{"formula": "intermetallic TiGaAl", "sg": "I41md", "case": "neutral Al-site vacancy (next to 2 Al, 4 Ga and 6 Ti), 24-atom cell, from the pure elements", "xc": "SevenNet-l3i5 (machine-learned potential)", "formation energy [eV]": 1.79}
{"formula": "magnesium cadmium zinc sulfide (MgCd4ZnS6)", "sg": "P3m1", "case": "neutral Cu interstitial, 36-atom cell, from the pure elements", "xc": "DFT-LDA", "remark": "doubtful: it includes the strain energy of another functional's geometry", "formation energy [eV]": 1.90}
{"formula": "intermetallic Fe3CoPtNi", "sg": "P3m1", "case": "neutral Co-on-Fe antisite defect (next to 3 Co, 6 Fe, 3 Ni and 2 Pt), 36-atom cell, from the pure elements", "xc": "r²SCAN+rVV10", "remark": "doubtful: it includes the strain energy of another functional's geometry", "formation energy [eV]": -0.20}
{"formula": "aktashite (As4Cu6Hg3S12)", "case": "neutral As-site vacancy (site 2 of 2), 25-atom cell, from the pure elements", "xc": "DFT-LDA", "remark": "doubtful: it includes the strain energy of another functional's geometry", "formation energy [eV]": 1.88}